## ZrRuPdGa (I$\bar{4}$m2), neutral Ru antisite on the Zr site (RuZr), pure-element reservoirs, 32-atom supercell
PBEsol results
defect formation energy: 2.47 eV

## Mg$_7$ZnO$_8$ (Cm), neutral O vacancy (VO) (site 7 of 8), pure-element reservoirs, 32-atom supercell
r2SCAN+D3(BJ) results
defect formation energy: 6.81 eV

## ScAl$_5$N$_6$ (P3m1), neutral N vacancy (VN) (site 2 of 6), pure-element reservoirs, 48-atom supercell
HSE06 results
defect formation energy: 4.19 eV

## CaScIn$_6$ (P4/mmm), neutral interstitial Ca (Ca$_\text{i}$), pure-element reservoirs, 32-atom supercell
PET-OMat-S (machine-learned potential) results
defect formation energy: 1.66 eV

## Hf$_2$GeSiO$_8$ (Cmmm), neutral interstitial O (O$_\text{i}$), pure-element reservoirs, 24-atom supercell
HSE06 results
remark: doubtful: it includes the strain energy of another functional's geometry
defect formation energy: 1.32 eV

## CdZn$_7$S$_7$Se (Pm), neutral S vacancy (VS) (site 4 of 7), pure-element reservoirs, 32-atom supercell
HSE06 results
defect formation energy: 3.88 eV

## Sc$_2$ZrAl$_5$ (I4/mmm), neutral Zr antisite on the Sc site (ZrSc), pure-element reservoirs, 32-atom supercell
MS-B86bl results
remark: doubtful: it includes the strain energy of another functional's geometry
defect formation energy: -0.14 eV

## LaScNiS$_3$ (P2$_1$/m), neutral interstitial S (S$_\text{i}$), pure-element reservoirs, 24-atom supercell
mBEEF results
remark: doubtful: it includes the strain energy of another functional's geometry
defect formation energy: 0.63 eV

## TiMoNi$_2$Al$_4$ (Pmm2), neutral Ni antisite on the Al site (NiAl) (next to 6 Al, 4 Mo and 2 Ni), pure-element reservoirs, 32-atom supercell
MACE-MPA-0 (machine-learned potential) results
defect formation energy: 0.49 eV

## Ti3MoAl2 (P-3m1), neutral Ti-on-Mo antisite, 54-atom cell, from the pure elements
r2SCAN+SOC results
defect formation energy: 0.89 eV

## TiV4Mo3 (P4/mmm), neutral Ti vacancy, 32-atom cell, from the pure elements
r2SCAN+SOC results
remark: doubtful: it includes the strain energy of another functional's geometry
defect formation energy: 2.93 eV

## RuNi$_3$Si$_8$ (Fmmm), neutral interstitial Ni (Ni$_\text{i}$), pure-element reservoirs, 24-atom supercell
revTPSS results
remark: doubtful: it includes the strain energy of another functional's geometry
defect formation energy: -0.39 eV

## In$_7$GaTe$_2$Se$_6$ (P3m1), neutral In vacancy (VIn) (site 6 of 7), pure-element reservoirs, 48-atom supercell
PBEsol+D3(BJ) results
remark: doubtful: it includes the strain energy of another functional's geometry
defect formation energy: 2.53 eV

## BiIn$_2$SbTe$_6$, neutral In antisite on the Te site (InTe) (site 4 of 6) in a sheet, pure-element reservoirs, 20-atom supercell
HSE06 results
remark: doubtful: it includes the strain energy of another functional's geometry
defect formation energy: 1.71 eV

## InGa$_5$Al$_2$N$_8$ (P3m1), neutral Cu interstitial defect (Cu$_\text{i}$), pure-element reservoirs, 48-atom supercell
LDA results
remark: doubtful: it includes the strain energy of another functional's geometry
defect formation energy: 3.84 eV

## Sc$_6$InS$_4$ (P2$_1$/m), neutral interstitial Sc (Sc$_\text{i}$), pure-element reservoirs, 44-atom supercell
PET-OMat-S (machine-learned potential) results
defect formation energy: 3.30 eV

## Be$_2$HgZn$_3$Te$_6$ (Cm), neutral Te vacancy (VTe) (site 1 of 6), pure-element reservoirs, 36-atom supercell
PBEsol results
defect formation energy: 3.18 eV

## NbFe$_2$In (Fm$\bar{3}$m), neutral In antisite on the Nb site (InNb), pure-element reservoirs, 32-atom supercell
SevenNet-0 (machine-learned potential) results
defect formation energy: 1.33 eV

## TaNb$_6$C$_3$N$_4$ (Cm), neutral Nb vacancy (VNb) (site 4 of 6), pure-element reservoirs, 42-atom supercell
PET-OMAD-S (machine-learned potential) results
defect formation energy: 5.10 eV

## BaIrP (P213), neutral Xe interstitial, 48-atom cell, from the pure elements
r2SCAN results
defect formation energy: 7.88 eV

## AgIn (P6/mmm), neutral Ag antisite on the In site (AgIn) (site 1 of 2), supercell of 36 atoms, under indium-rich conditions
LDA results
remark: doubtful: it includes the strain energy of another functional's geometry
defect formation energy: 0.66 eV

## Ga$_2$Al$_2$AsSb$_3$ (P1), neutral Ga antisite on the Al site (GaAl) (next to 1 As and 3 Sb), pure-element reservoirs, 32-atom supercell
LDA results
remark: doubtful: it includes the strain energy of another functional's geometry
defect formation energy: 0.10 eV

## PtNi$_3$Al$_4$ (I4/mmm), neutral Al antisite on the Pt site (AlPt), pure-element reservoirs, 32-atom supercell
PBEsol results
defect formation energy: 2.37 eV

## monoclinic Sr₂HfIrO₆ (C2/m), neutral Sr interstitial, relative to the pure elements, supercell of 30 atoms
r2SCAN results
defect formation energy: 2.23 eV